Rb3SeS2 (space group Pbam) by DD-RSH-CAM with spin-orbit coupling → theoretical DD-RSH-CAM direct–fundamental gap difference E$_g$,dir − E$_g$ 0.08 eV
monoclinic HgZn$_2$Te$_3$ (space group Cc, #9) by DD-RSH-CAM with spin-orbit coupling → theoretical DD-RSH-CAM direct–fundamental gap difference E$_g$,dir − E$_g$ 0.00 eV
hexagonal strontium carbonate (SrCO$_3$) (space group P$\bar{6}$2m, #189) by DD-RSH-CAM with spin-orbit coupling → theoretical DD-RSH-CAM direct–fundamental gap difference E$_g$,dir − E$_g$ 0.05 eV
triclinic strontium peroxide (SrO$_2$) (space group P1, #1) by DD-RSH-CAM with spin-orbit coupling → theoretical DD-RSH-CAM direct–fundamental gap difference E$_g$,dir − E$_g$ 0.10 eV
tetragonal niobium oxyphosphate by DD-RSH-CAM with spin-orbit coupling → theoretical DD-RSH-CAM direct–fundamental gap difference E$_g$,dir − E$_g$ 0.24 eV
monoclinic aluminum phosphate (AlPO$_4$) (space group Cm, #8) by DD-RSH-CAM → theoretical DD-RSH-CAM direct–fundamental gap difference E$_g$,dir − E$_g$ 0.48 eV
α-bismuth oxide by DD-RSH-CAM with spin-orbit coupling → theoretical DD-RSH-CAM direct–fundamental gap difference E$_g$,dir − E$_g$ 0.18 eV
Ga2TeSe (space group R3m) by DD-RSH-CAM with spin-orbit coupling → theoretical DD-RSH-CAM direct–fundamental gap difference E$_g$,dir − E$_g$ 0.00 eV
monoclinic ScAlB$_2$O$_6$ (space group C2/c, #15) by DD-RSH-CAM → theoretical DD-RSH-CAM direct–fundamental gap difference E$_g$,dir − E$_g$ 0.00 eV
LiLuO2 (space group I41/amd) by DD-RSH-CAM with spin-orbit coupling → theoretical DD-RSH-CAM direct–fundamental gap difference E$_g$,dir − E$_g$ 0.00 eV
monoclinic Mg$_3$MoN$_4$ (space group C2, #5) by DD-RSH-CAM with spin-orbit coupling → theoretical DD-RSH-CAM direct–fundamental gap difference E$_g$,dir − E$_g$ 0.23 eV
orthorhombic BaTe$_2$O$_7$ (space group Cmcm, #63) by DD-RSH-CAM with spin-orbit coupling → theoretical DD-RSH-CAM direct–fundamental gap difference E$_g$,dir − E$_g$ 0.02 eV
NiAs-type magnesium selenide (space group P6$_3$/mmc, #194) by DD-RSH-CAM with spin-orbit coupling → theoretical DD-RSH-CAM direct–fundamental gap difference E$_g$,dir − E$_g$ 0.15 eV
tetragonal BaSrYTaO$_6$ (space group P4$_2$/n, #86) by DD-RSH-CAM with spin-orbit coupling → theoretical DD-RSH-CAM direct–fundamental gap difference E$_g$,dir − E$_g$ 0.00 eV
monoclinic YAlB$_2$O$_6$ (space group C2/c, #15) by DD-RSH-CAM with spin-orbit coupling → theoretical DD-RSH-CAM direct–fundamental gap difference E$_g$,dir − E$_g$ 0.02 eV
triclinic ZnBe$_3$P$_2$N$_6$ (space group P1, #1) by DD-RSH-CAM with spin-orbit coupling → theoretical DD-RSH-CAM direct–fundamental gap difference E$_g$,dir − E$_g$ 0.42 eV
orthorhombic rubidium hexafluorogermanate (Rb$_2$GeF$_6$) (space group Fdd2, #43) by DD-RSH-CAM with spin-orbit coupling → theoretical DD-RSH-CAM direct–fundamental gap difference E$_g$,dir − E$_g$ 0.00 eV
cubic lanthanum fluoride (LaF$_3$) (space group Pm$\bar{3}$n, #223) by DD-RSH-CAM with spin-orbit coupling → theoretical DD-RSH-CAM direct–fundamental gap difference E$_g$,dir − E$_g$ 0.12 eV